Computed values

DFT-PBE gives the (100) surface plane of HfZrO₄ (hafnium zirconate) (P2₁) (15.1 Å film) a VBM depth below vacuum of 7.16 eV. DFT (r2SCAN) predicts that the (010) surface of InGaAlAs3 (Imm2) (4.1 Å film) has a VBM depth below vacuum of 5.45 eV. DFT-PBEsol predicts that the (112̄0) surface plane of SnSi₅ (P3m1) (6.0 Å film, hydrogen-capped) has a VBM depth below vacuum of 4.83 eV. r2SCAN+D3(BJ) gives the (100) surface of SiC (C2/m) (19.9 Å film) a VBM depth below vacuum of 4.18 eV. Experiment gives SiC (phase not stated) an ionisation energy of 6.5 eV (approximate value). HSE06@PBE gives the (112̄0) surface plane of Ga₂AlP₃ (P3m1) (5.8 Å film) a VBM depth below vacuum of 6.00 eV. DFT-PBEsol predicts that the (112̄0) surface plane of In₂NP (P3m1) (5.7 Å film) has a VBM depth below vacuum of 5.22 eV. DFT-PBEsol predicts that the (110) surface plane of NaLiSe (F4̄3m) (18.4 Å film) (remark: doubtful: the cells may differ in a second way, such as a distortion that only some of them made, so their differences needn't come from the stated change) has a VBM depth below vacuum of 4.47 eV. DFT-PBE gives a freestanding sheet of 1T-hafnium(IV) selenide (2 layers) a VBM depth below vacuum of 5.48 eV. DFT-PBEsol predicts that the (112̄0) surface plane of Al₂PAs (R3m) (13.8 Å film) has a VBM depth below vacuum of 5.49 eV. DFT (LDA) gives a freestanding sheet of SnSe₂ (tin(IV) selenide) a VBM depth below vacuum of 6.26 eV. PBEsol+D3(BJ) gives the (100) surface of Hg2MgSeTe2 (I-4m2) (6.9 Å film) a VBM depth below vacuum of 5.24 eV. DFT (r2SCAN) gives the (112̄0) surface plane of CuPt-ordered GaAlAs₂ (4.1 Å film) a VBM depth below vacuum of 5.72 eV.